Relaxed structures from a DFT study of CH3CC adsorbed on Si-terminated MnP-type RhSi(011) (axes b < a < c) precovered with 15.2 Si per nm²

They can include metastable forms and reference structures, such as a clean host or a free molecule. Learned potentials proposed many of the starting structures, and made any amorphous part.

A slab (C3H3Rh48Si72), relaxed in rev-vdW-DF2 with the first 48 atoms held:
126
Lattice="13.2151 0 0 -5.5688 11.9845 0 0 0 27.5" pbc="T T F"
Si 12.645 1.027 6
Si 5.431 1.414 6
Si 7.949 4.023 6
Si 0.735 4.41 6
Si 3.253 7.019 6
Si 9.255 7.406 6
Si -1.443 10.016 6
Si 4.559 10.403 6
Rh 10.353 0.718 6.726
Rh 1.421 2.201 6.726
Rh 5.657 3.714 6.726
Rh 9.94 5.197 6.726
Rh 0.961 6.71 6.726
Rh 5.244 8.194 6.726
Rh -3.735 9.707 6.726
Rh 0.548 11.19 6.726
Rh 3.475 0.243 6.992
Rh 7.711 1.756 6.992
Rh -1.221 3.239 6.992
Rh 3.015 4.752 6.992
Rh 7.298 6.235 6.992
Rh -1.681 7.748 6.992
Rh 2.602 9.231 6.992
Rh 6.838 10.744 6.992
Si 3.701 2.543 7.718
Si 9.702 2.93 7.718
Si -0.995 5.539 7.718
Si 5.006 5.926 7.718
Si 7.524 8.535 7.718
Si 0.31 8.922 7.718
Si 2.828 11.531 7.718
Si -4.386 11.918 7.718
Si 0.161 2.173 8.795
Si 6.162 2.559 8.795
Si 8.68 5.169 8.795
Si 1.466 5.556 8.795
Si 3.984 8.165 8.795
Si -3.23 8.552 8.795
Si -0.712 11.161 8.795
Si 5.289 11.548 8.795
Rh 6.848 0.35 9.521
Rh 11.084 1.863 9.521
Rh 2.152 3.346 9.521
Rh 6.388 4.859 9.521
Rh -2.544 6.343 9.521
Rh 1.692 7.856 9.521
Rh 5.975 9.339 9.521
Rh -3.004 10.852 9.521
Rh 4.224 1.403 9.834
Rh 8.439 2.924 9.805
Rh -0.481 4.392 9.79
Rh 3.755 5.912 9.756
Rh 8.047 7.394 9.793
Rh -0.941 8.918 9.81
Rh 3.36 10.399 9.757
Rh 7.584 11.92 9.781
Si 8.246 9.718 10.447
Si 9.086 0.743 10.46
Si 1.936 1.074 10.526
Si 4.439 3.712 10.485
Si 10.458 4.061 10.502
Si -0.282 6.693 10.519
Si 5.751 7.053 10.509
Si 1.055 10.1 10.467
Si 5.647 0.397 11.63
Si 11.655 0.754 11.573
Si 0.927 3.376 11.578
Si 6.924 3.734 11.642
Si 9.426 6.323 11.6
Si 2.234 6.74 11.563
Si 4.78 9.322 11.582
Si -2.456 9.788 11.635
Rh 2.446 9.019 12.189
Rh 2.933 4.581 12.269
Rh 6.802 10.507 12.295
Rh -1.35 3.089 12.398
Rh 7.109 6.05 12.366
Rh -1.762 7.512 12.378
Rh 8.814 8.502 12.417
Rh 4.096 11.484 12.408
Rh 3.29 0.114 12.517
Rh -0.215 10.076 12.543
Rh 0.657 1.117 12.62
Rh 7.633 1.535 12.557
Rh 4.942 2.584 12.605
Rh 9.187 4.035 12.556
Rh 0.302 5.577 12.625
Rh 4.487 7.12 12.603
Si 0.578 7.902 13.25
Si 10.012 1.736 13.29
Si 2.64 2.422 13.32
Si -2.09 5.322 13.27
Si 6.574 8.269 13.337
Si -4.227 10.817 13.299
Si 1.887 11.128 13.32
Si 5.192 4.912 13.369
Si 3.435 8.618 14.385
Si 6.228 1.412 14.515
Si 12.34 1.781 14.501
Si 1.817 4.681 14.458
Si -0.859 11.499 14.472
Si 4.568 10.739 14.607
Si -0.526 4.12 14.726
Si 7.106 6.162 14.796
Si -1.996 7.62 14.835
Si 6.813 10.43 14.792
Si 2.569 0.463 14.925
Si 8.356 2.583 14.897
Si 8.999 4.838 14.886
Si 3.533 6.27 14.915
Si -4.035 8.69 14.868
Si -0.284 9.248 15.109
Si 4.749 3.033 15.188
Si 1.913 10.124 15.525
Si 2.497 2.7 15.848
Si 10.28 1.529 15.91
Si -2.152 5.472 15.879
Si 7.053 8.267 15.902
Si -4.347 10.786 15.925
Si 5.327 5.149 15.988
C 3.876 11.778 15.988
C 2.737 11.42 16.651
H 6.627 0.369 17.64
C 7.688 0.128 17.824
H 8.227 1.057 18.075
H 2.142 11.455 18.709

A slab (C3H3Rh48Si72), relaxed in rev-vdW-DF2 with the first 48 atoms held:
126
Lattice="13.2151 0 0 -5.5688 11.9845 0 0 0 27.5" pbc="T T F"
Si 12.645 1.027 6
Si 5.431 1.414 6
Si 7.949 4.023 6
Si 0.735 4.41 6
Si 3.253 7.019 6
Si 9.255 7.406 6
Si -1.443 10.016 6
Si 4.559 10.403 6
Rh 10.353 0.718 6.726
Rh 1.421 2.201 6.726
Rh 5.657 3.714 6.726
Rh 9.94 5.197 6.726
Rh 0.961 6.71 6.726
Rh 5.244 8.194 6.726
Rh -3.735 9.707 6.726
Rh 0.548 11.19 6.726
Rh 3.475 0.243 6.992
Rh 7.711 1.756 6.992
Rh -1.221 3.239 6.992
Rh 3.015 4.752 6.992
Rh 7.298 6.235 6.992
Rh -1.681 7.748 6.992
Rh 2.602 9.231 6.992
Rh 6.838 10.744 6.992
Si 3.701 2.543 7.718
Si 9.702 2.93 7.718
Si -0.995 5.539 7.718
Si 5.006 5.926 7.718
Si 7.524 8.535 7.718
Si 0.31 8.922 7.718
Si 2.828 11.531 7.718
Si -4.386 11.918 7.718
Si 0.161 2.173 8.795
Si 6.162 2.559 8.795
Si 8.68 5.169 8.795
Si 1.466 5.556 8.795
Si 3.984 8.165 8.795
Si -3.23 8.552 8.795
Si -0.712 11.161 8.795
Si 5.289 11.548 8.795
Rh 6.848 0.35 9.521
Rh 11.084 1.863 9.521
Rh 2.152 3.346 9.521
Rh 6.388 4.859 9.521
Rh -2.544 6.343 9.521
Rh 1.692 7.856 9.521
Rh 5.975 9.339 9.521
Rh -3.004 10.852 9.521
Rh 4.227 1.404 9.833
Rh 8.445 2.922 9.828
Rh -0.475 4.397 9.779
Rh 3.758 5.914 9.768
Rh 8.049 7.396 9.791
Rh -0.953 8.907 9.784
Rh 3.369 10.413 9.765
Rh 7.587 11.924 9.785
Si 8.244 9.72 10.442
Si 1.044 10.105 10.434
Si 9.089 0.733 10.489
Si 1.934 1.078 10.525
Si 4.44 3.709 10.493
Si 10.461 4.073 10.498
Si -0.294 6.696 10.522
Si 5.753 7.063 10.505
Si 2.232 6.73 11.542
Si 11.671 0.774 11.592
Si 0.951 3.387 11.579
Si 6.954 3.72 11.643
Si 9.443 6.335 11.604
Si 4.783 9.344 11.601
Si -2.476 9.777 11.622
Si 5.64 0.375 11.658
Rh 2.453 9.06 12.116
Rh 2.961 4.6 12.304
Rh 7.114 6.053 12.345
Rh 6.778 10.53 12.279
Rh -1.335 3.101 12.351
Rh -1.76 7.528 12.406
Rh 8.793 8.5 12.421
Rh 3.302 0.107 12.497
Rh -0.247 10.043 12.462
Rh 4.095 11.508 12.467
Rh 7.591 1.485 12.56
Rh 4.967 2.587 12.593
Rh 9.199 4.051 12.572
Rh 0.303 5.571 12.594
Rh 4.487 7.139 12.599
Rh 0.691 1.132 12.671
Si 0.611 7.865 13.247
Si 10.024 1.778 13.3
Si 2.69 2.422 13.315
Si 5.244 4.897 13.319
Si -2.078 5.347 13.283
Si 6.546 8.268 13.321
Si -4.275 10.797 13.288
Si 1.851 11.077 13.321
Si 2.897 8.296 14.328
Si -0.777 1.955 14.458
Si 1.818 4.571 14.503
Si -1.185 11.396 14.539
Si 6.537 1.594 14.686
Si 6.6 10.373 14.747
Si -0.496 4.242 14.763
Si 3.526 6.104 14.783
Si 7.131 6.154 14.776
Si 2.288 0.518 14.886
Si 9.093 4.904 14.923
Si -1.904 7.675 14.87
Si -3.989 8.732 14.857
Si 4.523 11.371 14.902
Si -0.153 9.337 14.95
Si 8.61 2.655 15.082
Si 4.817 3.049 15.126
C 1.285 10.748 15.161
C 0.445 11.964 15.529
Si 10.555 1.463 15.867
Si 2.582 2.687 15.858
Si 7.08 8.266 15.892
Si 2.882 10.059 15.947
Si -4.545 10.775 15.906
Si 5.335 5.161 15.98
Si -2.092 5.561 15.96
C 5.708 0.111 17.026
H 5.003 0.928 17.243
H -0.299 11.158 17.413
H 6.637 0.301 17.59

A slab (C3H3Rh48Si72), relaxed in rev-vdW-DF2 with the first 48 atoms held:
126
Lattice="13.2151 0 0 -5.5688 11.9845 0 0 0 27.5" pbc="T T F"
Si 12.645 1.027 6
Si 5.431 1.414 6
Si 7.949 4.023 6
Si 0.735 4.41 6
Si 3.253 7.019 6
Si 9.255 7.406 6
Si -1.443 10.016 6
Si 4.559 10.403 6
Rh 10.353 0.718 6.726
Rh 1.421 2.201 6.726
Rh 5.657 3.714 6.726
Rh 9.94 5.197 6.726
Rh 0.961 6.71 6.726
Rh 5.244 8.194 6.726
Rh -3.735 9.707 6.726
Rh 0.548 11.19 6.726
Rh 3.475 0.243 6.992
Rh 7.711 1.756 6.992
Rh -1.221 3.239 6.992
Rh 3.015 4.752 6.992
Rh 7.298 6.235 6.992
Rh -1.681 7.748 6.992
Rh 2.602 9.231 6.992
Rh 6.838 10.744 6.992
Si 3.701 2.543 7.718
Si 9.702 2.93 7.718
Si -0.995 5.539 7.718
Si 5.006 5.926 7.718
Si 7.524 8.535 7.718
Si 0.31 8.922 7.718
Si 2.828 11.531 7.718
Si -4.386 11.918 7.718
Si 0.161 2.173 8.795
Si 6.162 2.559 8.795
Si 8.68 5.169 8.795
Si 1.466 5.556 8.795
Si 3.984 8.165 8.795
Si -3.23 8.552 8.795
Si -0.712 11.161 8.795
Si 5.289 11.548 8.795
Rh 6.848 0.35 9.521
Rh 11.084 1.863 9.521
Rh 2.152 3.346 9.521
Rh 6.388 4.859 9.521
Rh -2.544 6.343 9.521
Rh 1.692 7.856 9.521
Rh 5.975 9.339 9.521
Rh -3.004 10.852 9.521
Rh 4.232 1.411 9.834
Rh 8.446 2.918 9.815
Rh -0.483 4.391 9.801
Rh 3.763 5.919 9.774
Rh 8.049 7.397 9.815
Rh -0.944 8.91 9.803
Rh 3.366 10.412 9.764
Rh 7.581 11.925 9.764
Si 8.248 9.729 10.446
Si 1.051 10.105 10.428
Si 9.093 0.716 10.536
Si 1.956 1.066 10.494
Si 4.434 3.719 10.497
Si 10.459 4.062 10.509
Si -0.292 6.694 10.52
Si 5.762 7.066 10.532
Si 2.22 6.716 11.542
Si 5.659 0.399 11.622
Si 11.643 0.799 11.577
Si 0.934 3.38 11.583
Si 6.929 3.77 11.636
Si 9.429 6.352 11.619
Si 4.797 9.394 11.618
Si -2.437 9.776 11.621
Rh 2.456 9.04 12.102
Rh 2.94 4.593 12.323
Rh 6.803 10.608 12.301
Rh 7.109 6.091 12.442
Rh -1.75 7.524 12.405
Rh 8.814 8.54 12.428
Rh 3.332 0.094 12.492
Rh 0.7 1.125 12.499
Rh 7.628 1.556 12.518
Rh -1.342 3.072 12.462
Rh -0.181 10.05 12.511
Rh 4.941 2.6 12.605
Rh 9.185 4.064 12.558
Rh 0.283 5.55 12.596
Rh 4.458 7.144 12.603
Rh 4.112 11.546 12.556
Si 9.974 1.803 13.343
Si 2.635 2.368 13.313
Si 5.215 4.912 13.348
Si -2.091 5.335 13.28
Si 0.601 7.861 13.277
Si 6.516 8.375 13.256
Si -4.169 10.825 13.269
Si 1.884 11.129 13.293
Si 2.953 8.314 14.292
Si 6.213 1.401 14.488
Si 1.743 4.508 14.473
Si -0.751 11.428 14.455
Si 12.18 1.81 14.595
Si 6.901 11.35 14.6
Si -0.561 4.127 14.766
Si 3.434 6.075 14.787
Si 2.746 0.39 14.938
Si 8.253 2.617 14.852
Si 8.951 4.83 14.88
Si 7.03 6.063 14.916
Si -2.03 7.638 14.855
Si -4.039 8.809 14.874
Si 4.696 2.978 15.177
Si -0.186 9.2 15.152
Si 4.092 11.525 15.341
Si 7.009 8.285 15.527
Si 2.159 10.234 15.5
C 5.6 10.542 15.735
Si 2.473 2.587 15.861
Si -2.215 5.478 15.904
Si -4.342 10.908 15.875
Si 10.132 1.733 15.966
Si 5.207 5.083 16.024
C 5.756 9.369 16.411
H 4.542 7.83 17.354
C 4.875 8.868 17.518
H 3.992 9.511 17.665
H 5.45 8.864 18.461

A slab (C3H3Rh48Si72), relaxed in rev-vdW-DF2 with the first 48 atoms held:
126
Lattice="13.2151 0 0 -5.5688 11.9845 0 0 0 27.5" pbc="T T F"
Si 12.645 1.027 6
Si 5.431 1.414 6
Si 7.949 4.023 6
Si 0.735 4.41 6
Si 3.253 7.019 6
Si 9.255 7.406 6
Si -1.443 10.016 6
Si 4.559 10.403 6
Rh 10.353 0.718 6.726
Rh 1.421 2.201 6.726
Rh 5.657 3.714 6.726
Rh 9.94 5.197 6.726
Rh 0.961 6.71 6.726
Rh 5.244 8.194 6.726
Rh -3.735 9.707 6.726
Rh 0.548 11.19 6.726
Rh 3.475 0.243 6.992
Rh 7.711 1.756 6.992
Rh -1.221 3.239 6.992
Rh 3.015 4.752 6.992
Rh 7.298 6.235 6.992
Rh -1.681 7.748 6.992
Rh 2.602 9.231 6.992
Rh 6.838 10.744 6.992
Si 3.701 2.543 7.718
Si 9.702 2.93 7.718
Si -0.995 5.539 7.718
Si 5.006 5.926 7.718
Si 7.524 8.535 7.718
Si 0.31 8.922 7.718
Si 2.828 11.531 7.718
Si -4.386 11.918 7.718
Si 0.161 2.173 8.795
Si 6.162 2.559 8.795
Si 8.68 5.169 8.795
Si 1.466 5.556 8.795
Si 3.984 8.165 8.795
Si -3.23 8.552 8.795
Si -0.712 11.161 8.795
Si 5.289 11.548 8.795
Rh 6.848 0.35 9.521
Rh 11.084 1.863 9.521
Rh 2.152 3.346 9.521
Rh 6.388 4.859 9.521
Rh -2.544 6.343 9.521
Rh 1.692 7.856 9.521
Rh 5.975 9.339 9.521
Rh -3.004 10.852 9.521
Rh 4.222 1.403 9.832
Rh 8.441 2.929 9.815
Rh -0.475 4.395 9.787
Rh 3.759 5.921 9.782
Rh 8.048 7.401 9.811
Rh -0.936 8.921 9.819
Rh 3.355 10.395 9.778
Rh 7.584 11.92 9.751
Si 9.087 0.744 10.454
Si 1.934 1.073 10.517
Si 4.434 3.711 10.5
Si 10.463 4.069 10.483
Si -0.277 6.69 10.499
Si 5.759 7.063 10.503
Si 8.25 9.72 10.459
Si 1.06 10.091 10.484
Si 5.644 0.418 11.614
Si 11.661 0.781 11.562
Si 0.944 3.377 11.571
Si 6.922 3.753 11.636
Si 9.413 6.336 11.601
Si 2.244 6.757 11.58
Si 4.774 9.332 11.606
Si -2.45 9.792 11.635
Rh 2.928 4.573 12.302
Rh 2.444 9.057 12.323
Rh 6.817 10.555 12.252
Rh -1.342 3.11 12.369
Rh 7.108 6.064 12.376
Rh -1.771 7.511 12.364
Rh 4.112 11.492 12.401
Rh 3.298 0.121 12.521
Rh 7.64 1.565 12.534
Rh 9.185 4.048 12.527
Rh 8.808 8.521 12.477
Rh 0.657 1.135 12.593
Rh 4.95 2.586 12.62
Rh 0.297 5.578 12.61
Rh 4.482 7.09 12.585
Rh -0.218 10.076 12.567
Si 0.515 7.866 13.202
Si 1.912 11.248 13.249
Si 10.018 1.782 13.279
Si 2.642 2.397 13.337
Si -2.096 5.303 13.251
Si 6.525 8.316 13.328
Si -4.211 10.845 13.283
Si 5.221 4.879 13.375
Si 6.28 1.389 14.536
Si -0.836 1.853 14.475
Si 1.793 4.562 14.473
Si 3.587 8.289 14.497
Si -0.817 11.515 14.477
Si -0.526 4.155 14.737
Si 6.937 10.809 14.74
Si 4.677 11.248 14.697
Si 7.197 5.898 14.797
Si -2.028 7.531 14.787
Si 9.075 4.616 14.938
Si 3.554 6.022 14.938
Si -3.957 8.728 14.9
Si 1.713 9.524 14.868
Si 2.663 0.425 14.964
Si 8.423 2.399 15.042
C 6.228 9.048 15.071
Si 4.73 2.931 15.198
Si -0.541 9.276 15.249
C 4.8 9.389 15.444
Si 10.386 1.309 15.837
Si 2.493 2.618 15.883
Si -2.14 5.441 15.932
Si 5.387 4.993 16.016
Si 7.386 7.885 15.977
Si -4.271 10.817 15.951
C 4.557 9.439 16.959
H 3.52 9.72 17.204
H 4.766 8.454 17.413
H 5.226 10.173 17.442

A slab (C3H3Rh48Si72), relaxed in rev-vdW-DF2 with the first 48 atoms held:
126
Lattice="13.2151 0 0 -5.5688 11.9845 0 0 0 27.5" pbc="T T F"
Si 12.645 1.027 6
Si 5.431 1.414 6
Si 7.949 4.023 6
Si 0.735 4.41 6
Si 3.253 7.019 6
Si 9.255 7.406 6
Si -1.443 10.016 6
Si 4.559 10.403 6
Rh 10.353 0.718 6.726
Rh 1.421 2.201 6.726
Rh 5.657 3.714 6.726
Rh 9.94 5.197 6.726
Rh 0.961 6.71 6.726
Rh 5.244 8.194 6.726
Rh -3.735 9.707 6.726
Rh 0.548 11.19 6.726
Rh 3.475 0.243 6.992
Rh 7.711 1.756 6.992
Rh -1.221 3.239 6.992
Rh 3.015 4.752 6.992
Rh 7.298 6.235 6.992
Rh -1.681 7.748 6.992
Rh 2.602 9.231 6.992
Rh 6.838 10.744 6.992
Si 3.701 2.543 7.718
Si 9.702 2.93 7.718
Si -0.995 5.539 7.718
Si 5.006 5.926 7.718
Si 7.524 8.535 7.718
Si 0.31 8.922 7.718
Si 2.828 11.531 7.718
Si -4.386 11.918 7.718
Si 0.161 2.173 8.795
Si 6.162 2.559 8.795
Si 8.68 5.169 8.795
Si 1.466 5.556 8.795
Si 3.984 8.165 8.795
Si -3.23 8.552 8.795
Si -0.712 11.161 8.795
Si 5.289 11.548 8.795
Rh 6.848 0.35 9.521
Rh 11.084 1.863 9.521
Rh 2.152 3.346 9.521
Rh 6.388 4.859 9.521
Rh -2.544 6.343 9.521
Rh 1.692 7.856 9.521
Rh 5.975 9.339 9.521
Rh -3.004 10.852 9.521
Rh 4.228 1.403 9.838
Rh 8.439 2.924 9.807
Rh -0.473 4.398 9.778
Rh 3.757 5.91 9.774
Rh 8.049 7.4 9.797
Rh -0.948 8.915 9.803
Rh 3.364 10.405 9.768
Rh 7.587 11.919 9.782
Si 1.048 10.103 10.442
Si 9.08 0.743 10.47
Si 1.949 1.067 10.522
Si 4.432 3.707 10.501
Si 10.459 4.076 10.479
Si -0.295 6.696 10.52
Si 5.753 7.061 10.504
Si 8.251 9.717 10.458
Si 2.22 6.71 11.544
Si 5.648 0.386 11.635
Si 11.657 0.75 11.572
Si 0.947 3.37 11.576
Si 6.926 3.723 11.635
Si 9.432 6.343 11.599
Si 4.78 9.327 11.606
Si -2.455 9.787 11.648
Rh 2.446 9.026 12.15
Rh -1.354 3.093 12.323
Rh 2.943 4.577 12.326
Rh 7.1 6.052 12.346
Rh 6.787 10.509 12.298
Rh -1.763 7.528 12.391
Rh 8.801 8.508 12.445
Rh 4.11 11.493 12.408
Rh 3.302 0.092 12.545
Rh 7.637 1.54 12.545
Rh 9.183 4.048 12.533
Rh -0.185 10.053 12.538
Rh 0.653 1.105 12.586
Rh 4.944 2.568 12.614
Rh 0.289 5.559 12.593
Rh 4.47 7.12 12.605
Si -2.1 5.332 13.247
Si 10.022 1.772 13.276
Si 2.643 2.361 13.342
Si 5.225 4.882 13.34
Si 0.595 7.856 13.279
Si 6.536 8.257 13.325
Si -4.256 10.822 13.317
Si 1.889 11.129 13.339
Si 2.917 8.236 14.329
Si -0.793 1.903 14.437
Si 6.259 1.364 14.528
Si 1.778 4.506 14.491
Si -0.77 11.393 14.503
Si -0.547 4.198 14.722
Si 3.486 6.042 14.825
Si 7.084 6.118 14.781
Si -2.103 7.63 14.82
Si 6.641 10.381 14.761
Si 4.564 11.391 14.82
Si 8.973 4.758 14.881
Si 9.071 8.688 14.918
Si 2.634 0.34 14.953
Si 8.399 2.48 14.958
Si -0.263 9.116 15.134
Si 4.748 2.97 15.186
Si 2.632 10.261 15.487
Si 10.461 1.484 15.824
Si 2.51 2.572 15.876
Si -2.212 5.486 15.875
Si 6.927 8.227 15.898
Si -4.48 10.79 15.91
Si 5.314 5.094 15.996
C 2.188 10.464 17.226
C 1.858 10.708 18.378
C 1.453 10.989 19.739
H 0.397 10.724 19.901
H 7.143 0.074 19.971
H 2.062 10.418 20.456

A slab (Rh48Si72), relaxed in rev-vdW-DF2 with the first 48 atoms held:
120
Lattice="13.2151 0 0 -5.5688 11.9845 0 0 0 27.5" pbc="T T F"
Si 12.645 1.027 6
Si 5.431 1.414 6
Si 7.949 4.023 6
Si 0.735 4.41 6
Si 3.253 7.019 6
Si 9.255 7.406 6
Si -1.443 10.016 6
Si 4.559 10.403 6
Rh 10.353 0.718 6.726
Rh 1.421 2.201 6.726
Rh 5.657 3.714 6.726
Rh 9.94 5.197 6.726
Rh 0.961 6.71 6.726
Rh 5.244 8.194 6.726
Rh -3.735 9.707 6.726
Rh 0.548 11.19 6.726
Rh 3.475 0.243 6.992
Rh 7.711 1.756 6.992
Rh -1.221 3.239 6.992
Rh 3.015 4.752 6.992
Rh 7.298 6.235 6.992
Rh -1.681 7.748 6.992
Rh 2.602 9.231 6.992
Rh 6.838 10.744 6.992
Si 3.701 2.543 7.718
Si 9.702 2.93 7.718
Si -0.995 5.539 7.718
Si 5.006 5.926 7.718
Si 7.524 8.535 7.718
Si 0.31 8.922 7.718
Si 2.828 11.531 7.718
Si -4.386 11.918 7.718
Si 0.161 2.173 8.795
Si 6.162 2.559 8.795
Si 8.68 5.169 8.795
Si 1.466 5.556 8.795
Si 3.984 8.165 8.795
Si -3.23 8.552 8.795
Si -0.712 11.161 8.795
Si 5.289 11.548 8.795
Rh 6.848 0.35 9.521
Rh 11.084 1.863 9.521
Rh 2.152 3.346 9.521
Rh 6.388 4.859 9.521
Rh -2.544 6.343 9.521
Rh 1.692 7.856 9.521
Rh 5.975 9.339 9.521
Rh -3.004 10.852 9.521
Rh 4.226 1.406 9.837
Rh 8.442 2.916 9.813
Rh -0.474 4.399 9.776
Rh 3.761 5.917 9.775
Rh 8.054 7.404 9.797
Rh -0.946 8.916 9.808
Rh 3.363 10.408 9.781
Rh 7.583 11.919 9.792
Si 1.049 10.1 10.438
Si 9.093 0.725 10.511
Si 1.948 1.068 10.522
Si 4.433 3.711 10.497
Si 10.458 4.078 10.478
Si -0.289 6.696 10.526
Si 5.762 7.071 10.486
Si 8.247 9.722 10.468
Si 2.214 6.72 11.545
Si 5.647 0.407 11.62
Si 11.651 0.757 11.579
Si 0.947 3.381 11.575
Si 6.932 3.739 11.632
Si 9.442 6.357 11.603
Si 4.788 9.354 11.599
Si -2.454 9.796 11.648
Rh 2.449 9.029 12.155
Rh -1.351 3.101 12.324
Rh 2.944 4.579 12.313
Rh 7.106 6.063 12.34
Rh 6.783 10.526 12.333
Rh -1.752 7.543 12.397
Rh 3.309 0.101 12.547
Rh 7.649 1.566 12.545
Rh 9.192 4.067 12.538
Rh 8.805 8.52 12.453
Rh -0.178 10.059 12.543
Rh 4.111 11.522 12.513
Rh 0.658 1.115 12.587
Rh 4.949 2.577 12.614
Rh 0.297 5.574 12.612
Rh 4.478 7.122 12.571
Si 1.837 11.199 13.244
Si 10.033 1.816 13.307
Si 2.647 2.371 13.339
Si 5.227 4.893 13.339
Si -2.09 5.348 13.255
Si 0.616 7.872 13.31
Si 6.533 8.269 13.327
Si -4.241 10.834 13.328
Si 3.089 8.233 14.283
Si -0.76 1.944 14.445
Si 6.262 1.386 14.528
Si 1.796 4.529 14.482
Si -0.751 11.399 14.509
Si -0.526 4.235 14.738
Si 7.097 6.139 14.771
Si -2.086 7.648 14.828
Si 6.697 10.402 14.788
Si 8.989 4.789 14.884
Si 3.507 6.046 14.86
Si 9.085 8.692 14.927
Si 4.674 11.486 14.95
Si 2.667 0.352 14.961
Si 8.398 2.515 14.973
Si 4.753 2.984 15.187
Si -0.236 9.122 15.171
Si 2.711 10.314 15.294
Si 10.497 1.612 15.866
Si 2.515 2.588 15.874
Si -2.199 5.507 15.887
Si 6.93 8.238 15.905
Si -4.429 10.794 15.925
Si 5.347 5.1 16
